Computed values

## Sr<sub>2</sub>CdPBi (Cmc2<sub>1</sub>)
MACE-MPA-0+D3(BJ) (machine-learned potential) results
lowest optical phonon at the zone centre (negative if imaginary): 39.89 cm⁻¹

## Ba3Sb2P4 (C2/c)
SevenNet-0 (machine-learned potential) results
remark: doubtful: it relaxed to a cell whose proportions differ from the given one's by over 8%
lowest optical phonon at the zone centre (negative if imaginary): 24.30 cm⁻¹

## BeHg2SSe2 (P3m1)
PET-OMat-S (machine-learned potential) results
lowest optical phonon at the zone centre (negative if imaginary): -202.6 cm⁻¹

## AlAgY (C2/m)
PBEsol results
lowest optical phonon at the zone centre (negative if imaginary): 81.41 cm⁻¹

## AlInNa<sub>2</sub>Te<sub>4</sub> (I-4)
WC results
lowest optical phonon at the zone centre (negative if imaginary): 35.47 cm⁻¹

## GaIn<sub>2</sub>Mg<sub>3</sub>Ca<sub>3</sub> (P-62m)
HSE06 results
lowest optical phonon at the zone centre (negative if imaginary): 81.82 cm⁻¹

## ordered CdSe<sub>0.5</sub>Te<sub>0.5</sub> (P-4m2), uniaxially strained by +1% along [100]
PBEsol results
lowest optical phonon at the zone centre (negative if imaginary): 37.26 cm⁻¹

## Al<sub>3</sub>CoAg<sub>2</sub>Mo<sub>2</sub> (P4mm)
EAM (force field) results
lowest optical phonon at the zone centre (negative if imaginary): 94.49 cm⁻¹

## CmCl3 (P63/m), +2.4% shear strain between [11-20] and [1-100]
PBEsol results
lowest optical phonon at the zone centre (negative if imaginary): 65.06 cm⁻¹

## MgLaCa (I4mm)
PBEsol results
lowest optical phonon at the zone centre (negative if imaginary): 106.4 cm⁻¹

## C<sub>5</sub>H<sub>5</sub>NO<sub>3</sub>S (P2<sub>1</sub>/c), at 4 GPa
rVV10 results
lowest optical phonon at the zone centre (negative if imaginary): 34.37 cm⁻¹

## WHf<sub>3</sub>N<sub>6</sub> (Cmc2<sub>1</sub>)
PET-OMAD-S (machine-learned potential) results
lowest optical phonon at the zone centre (negative if imaginary): 63.62 cm⁻¹

## Sn<sub>3</sub>SeTe<sub>2</sub> (P-3m1), [0001] axis strained by +1%, remaining dimensions unchanged
AM05 results
lowest optical phonon at the zone centre (negative if imaginary): -26.42 cm⁻¹

## WCu<sub>5</sub>Si<sub>4</sub> (P4/mmm)
HSE06 results
lowest optical phonon at the zone centre (negative if imaginary): 50.03 cm⁻¹

## Ge7C3 (Cm)
PET-OMAD-S (machine-learned potential) results
lowest optical phonon at the zone centre (negative if imaginary): 67.84 cm⁻¹

## AuNb (P4/mmm)
PET-OMat-S (machine-learned potential) results
lowest optical phonon at the zone centre (negative if imaginary): 119.6 cm⁻¹

## PdCoRuV (Pmmm)
PET-OMat-S (machine-learned potential) results
lowest optical phonon at the zone centre (negative if imaginary): 56.71 cm⁻¹

## TiTaRu2Al4 (P4mm)
PET-OMat-S (machine-learned potential) results
lowest optical phonon at the zone centre (negative if imaginary): 109.5 cm⁻¹

## V3NbNi2 (P4/mmm)
r2SCAN results
lowest optical phonon at the zone centre (negative if imaginary): 87.49 cm⁻¹

## CO2 (R-3c), at 2 GPa
r²SCAN+D3(BJ) results
lowest optical phonon at the zone centre (negative if imaginary): 45.18 cm⁻¹

## BiSbSTe<sub>2</sub> (Cm)
PET-OMat-S (machine-learned potential) results
remark: doubtful: it relaxed to a cell whose proportions differ from the given one's by over 8%
lowest optical phonon at the zone centre (negative if imaginary): -29.23 cm⁻¹

## TaPCl (Cm)
vdW-DF-C09 results
lowest optical phonon at the zone centre (negative if imaginary): 68.21 cm⁻¹

## KPrCdSe3 (Cmcm)
MACE-MPA-0 (machine-learned potential) results
lowest optical phonon at the zone centre (negative if imaginary): 36.24 cm⁻¹

## Zn<sub>2</sub>HgCdTe<sub>4</sub> (Pm)
PBEsol results
lowest optical phonon at the zone centre (negative if imaginary): 26.33 cm⁻¹